At the r²SCAN level, a Ga atom (bonded to 4 O; 3.81 Å from the defect) at an O vacancy holding one H (charge +1; as H on metal; the missing O was bonded to 2 In and 2 Zn; nearest metals Zn at 1.7 Å, Zn at 2.0 Å, In at 2.1 Å, In at 3.0 Å and In at 3.5 Å) in a-InGaZnO₄ model prepared by cooling at 270 K/ps (remark: such values missed their lab check; a learned potential made the glass) shows a ⁷¹Ga quadrupolar coupling constant C_Q of -18.5 MHz and an electric-field-gradient (EFG) asymmetry η of 0.64.